With optB88-vdW//r²SCAN+rVV10, we obtain for triisobutylaluminium adsorbed on a full inhibitor layer of (dimethylamino)trimethylsilane (bound by SiMe3(NMe2) → SiC5H14N* + ½ H2; 1.9 per nm²), less one molecule per cell, on pristine Ru(0001) (A = 1.57 nm² per cell) (remark: not checked against measurements) a molecular adsorption energy (negative if bound) of -2.23 eV. With transition-state theory on ωB97M-V//r²SCAN+rVV10, we obtain for the reaction [C6H6N]* + ZrCl4 → Cl* + [C6H6N]ZrCl3 at a full inhibitor layer of aniline (bound by aniline + OH* → C6H6N* + H2O; 4.2 per nm²), less one molecule per cell, on amorphous HfO2 with 6.7 OH per nm² (1.19 nm² cell, gas at 10 Pa) (remark: not checked against measurements; from a constrained structure, not a true saddle; in the adsorbed product the ligand only bridges to the surface; one patch of a glass that a learned potential made; the constraint may raise the top; the products lie above the transition state; with estimated vibrations) a lg(r_net / s⁻¹) per site, competing pathways excluded, T = 150 °C of -7.1, a lg(r_net / s⁻¹) per site, competing pathways excluded, T = 250 °C of -2.2 and a lg(r_net / s⁻¹) per site, competing pathways excluded, T = 350 °C of 0.4. Calculations on the reaction O-[C6H11]* + MoO2Cl2 → O-MoOCl2(O[C6H11])* at a full inhibitor layer of 3-hexyne (bound by hexyne + H* → C6H11*; 2.7 per nm²), less one molecule per cell, on a-WO3 with 4.1 OH/nm² (W native oxide model) (1.46 nm² supercell, gas pressure 10 Pa) with transition-state theory on r²SCAN+rVV10 (remark: not checked against measurements; one patch of a glass that a learned potential made; the product can fall back, so it assumes a further step that takes 1 s; with estimated vibrations) yield a lg(r_net / s⁻¹) per site, competing pathways excluded, T = 250 °C of -12.8, a lg(r_net / s⁻¹) per site, competing pathways excluded, T = 400 °C of -10.9 and a lg(r_net / s⁻¹) per site, competing pathways excluded, T = 550 °C of -11.4. Calculations on MoCl5 adsorbed on a full inhibitor layer of butanethiol (bound by BuSH → C4H9S* + ½ H2; 5.3 per nm²) on W(110), with half a layer of O in threefold hollows (2×1) (1.70 nm² cell) with transition-state theory on optB88-vdW//r²SCAN+rVV10 (remark: not checked against measurements; each molecule is taken to wait as the bound ion; the adsorbed precursor is ionized, so this holds only at about one per cell; with estimated vibrations) yield an activation energy for molecular desorption from the Arrhenius equation at 400 °C of 1.23 eV, a decadic logarithm of the molecular desorption rate constant in s⁻¹ at 250 °C of 5.0, a decadic logarithm of the molecular desorption rate constant in s⁻¹ at 400 °C of 7.7 and a decadic logarithm of the molecular desorption rate constant in s⁻¹ at 550 °C of 9.3. Calculations on the reaction Si-H* + Ru(tmm)(CO)3 → Si-Ru(CO)3(tmm·H)* (Ru(tmm)(CO)3 = tricarbonyl(trimethylenemethane)ruthenium) on NH2- and H-passivated Si(100)-(2×1) with one of each on every dimer and the NH2 groups lined up on a single side of the row (A = 1.18 nm² per cell) with optB88-vdW//r²SCAN+rVV10 (remark: r2SCAN+rVV10 missed its lab check on barriers; from a constrained structure, not a true saddle) yield a ΔE‡ (from the adsorbed state) of 1.75 eV and a transition-state energy relative to the separated reactants of 1.12 eV. With transition-state theory on rev-vdW-DF2//r²SCAN+rVV10, we obtain for the reaction Ru(tmm)(CO)3 → Ru(tmm)(CO)2* + CO* (Ru(tmm)(CO)3 = tricarbonyl(trimethylenemethane)ruthenium) at a full inhibitor layer of pivalic acid (bound by tBuCOOH → C5H9O2* + ½ H2; 3.4 per nm²) on pristine Cu(111) (1.48 nm² supercell, gas pressure 10 Pa) (remark: not checked against measurements; an unconfirmed saddle; the inhibitors move aside, over an unknown barrier; the product can fall back, so it assumes a further step that takes 1 s; with estimated vibrations) a lg(r_net / s⁻¹) per site, competing pathways excluded, T = 150 °C of -29.8. With ωB97M-V//r²SCAN+rVV10 with a CCSD(T) cluster correction, we obtain for the reaction Ge-H* + B2H6 → Ge-B2H5* + H2 on Ge(100)-2×1:H, with a single H on every dimer atom (A = 1.28 nm² per cell) (remark: r2SCAN+rVV10 missed its lab check on barriers; a higher saddle may lie on the way; other bonds change too; the saddle may be that of another motion) a transition-state energy relative to the separated reactants of 1.24 eV. Calculations on the reaction Mo(CO)6 → Mo(CO)5* + CO on α-cristobalite SiO2(101) with 4.9 NH2 per nm² (1.63 nm² cell, gas at 10 Pa) with transition-state theory on ωB97M-V//r²SCAN+rVV10 (remark: r2SCAN+rVV10 missed its lab check on sticking probabilities; the slab has a lower form; the surface is metastable, as it has a lower form) yield a lg(r_net / s⁻¹) per site, competing pathways excluded, T = 150 °C of -8.1, a lg(r_net / s⁻¹) per site, competing pathways excluded, T = 250 °C of -6.6, a lg(r_net / s⁻¹) per site, competing pathways excluded, T = 350 °C of -5.5 and a lg(r_net / s⁻¹) per site, competing pathways excluded, T = 450 °C of -4.7. With rev-vdW-DF2//r²SCAN+rVV10, we obtain for the reaction [C4H11O3Si]H* + MoCl5 → [C4H11O3Si]MoCl4* + HCl at a full inhibitor layer of butyltrihydroxysilane (bound by Si(nBu)(OH)3 → SiC4H11O3* + ½ H2; 5.2 per nm²) on bare Mo(110) (1.54 nm² cell) (remark: not checked against measurements; an unconfirmed saddle; the adsorbed precursor is ionized, so this holds only at about one per cell; the reference layer relaxed to a lower form) a ΔE‡ (from the adsorbed state) of 1.69 eV. With transition-state theory on ωB97M-V//r²SCAN+rVV10, we obtain for the reaction C2H5O* + H2O → EtOH + OH* at a full inhibitor layer of ethanol (bound by EtOH + OH* → C2H5O* + H2O; 4.5 per nm²) on m-ZrO2(-111) hydroxylated with 4.5 bridging OH nm⁻² (1.33 nm² supercell, gas pressure 10 Pa) (remark: r2SCAN+rVV10 missed its lab check on layers' densities and losses; other bonds change too) an Arrhenius-form activation energy for release of the gaseous product from the surface at 250 °C of 0.58 eV and a lg(k_des/s⁻¹) for gaseous product desorption, T = 250 °C of 12.3. Calculations on TiBr4 adsorbed on a full inhibitor layer of aniline (bound by aniline → C6H6N* + ½ H2; 4.5 per nm²) on clean TiN(100) surface (A = 1.78 nm² per cell) with r²SCAN+rVV10 (remark: not checked against measurements) yield a molecular adsorption energy (negative if bound) of -0.47 eV. With transition-state theory on HSE06-D3(BJ)//r²SCAN+rVV10, we obtain for (cyclopentadienyl)indium adsorbed on a full inhibitor layer of aniline (bound by aniline + OH* → C6H6N* + H2O; 4.5 per nm²) on a-Al2O3 with a surface OH coverage of 7.2 per nm² (1.11 nm² supercell, gas pressure 10 Pa) (remark: not checked against measurements; one patch of a glass that a learned potential made; the slab has a lower form; with estimated vibrations) a log10(equilibrium coverage) of the molecularly adsorbed species at 250 °C, as a fraction of sites and with reactions neglected of -9.5. With transition-state theory on optB88-vdW//r²SCAN+rVV10, we obtain for the reaction N-H* + Ru(EtCp)2 → N-Ru(EtCp)* + EtCpH (Ru(EtCp)2 = bis(ethylcyclopentadienyl)ruthenium) at a full inhibitor layer of phenol (bound by phenol → C6H5O* + H*; 1.7 per nm²), less one molecule per cell, on amorphous Si3N4 with 4.3 NH2 and 4.3 NH per 100 Å² of surface (1.16 nm² supercell, gas pressure 10 Pa) (remark: not checked against measurements; an unconfirmed saddle; its edge-sharing tetrahedra may be unusually reactive; one patch of a glass that a learned potential made; the slab has a lower form; with estimated vibrations) an Arrhenius activation energy of the reaction from the adsorbed state at 250 °C of 2.18 eV, a log10 of the rate constant from the adsorbed state in s⁻¹ at 250 °C of -8.1, a log k_b (base 10, backward reaction, s⁻¹) at 250 °C of 9.0 and a base-10 logarithm of the reactive sticking coefficient, 250 °C of -17.3. Calculations on the reaction O-H* + Ru(PhEt)(Et-chd) → O-Ru(PhEt)(Et-chd·H)* (Ru(PhEt)(Et-chd) = (1-ethyl-1,4-cyclohexadiene)(ethylbenzene)ruthenium) on amorphous InGaZnO4 with 6.9 OH per nm² (1.16 nm² cell) with HSE06-D3(BJ)//r²SCAN+rVV10 (remark: r2SCAN+rVV10 missed its lab check on barriers; a lower path may exist; crowded by its periodic images; one patch of a glass that a learned potential made; the slab has a lower form) yield a ΔE‡ (from the adsorbed state) of 1.25 eV and a transition-state energy relative to the separated reactants of -0.09 eV. Calculations on H2 adsorbed on wurtzite CoO(0001) with 5.7 bridging OH per nm² (a model of cobalt's native oxide), carrying the product of Ru(tmm)(CO)3 → C7H5O3Ru* + H* (by C-H scission, and then H2O leaves to the gas, taking the surface's OH with it) (A = 1.40 nm² per cell) with optB88-vdW//r²SCAN+rVV10 (remark: not checked against measurements; the precursor's own reaction is doubtful; this method nearly closes the oxide's gap) yield a molecular adsorption energy (negative if bound) of -0.06 eV. Calculations on the reaction [C4H9O3P]H* + HfCl4 → [C4H9O3P]HfCl3* + HCl at a full inhibitor layer of butylphosphonic acid (bound by BuPO3H2 → PC4H10O3* + ½ H2; 5.2 per nm²) on distorted cubic TaN(100), bare (1.54 nm² supercell, gas pressure 10 Pa) with transition-state theory on r²SCAN+rVV10 (remark: not checked against measurements; a higher saddle may lie on the way; from a constrained structure, not a true saddle; the ideal slab's distortion is peculiar to this cell; with estimated vibrations) yield an Arrhenius activation energy of the reaction from the adsorbed state at 250 °C of 2.49 eV, a lg(A/s⁻¹) for the forward reaction of the adsorbed reactant, T = 250 °C of 11.6, a log10 of the rate constant from the adsorbed state in s⁻¹ at 250 °C of -12.4 and a base-10 logarithm of the reactive sticking coefficient, 250 °C of -24.9.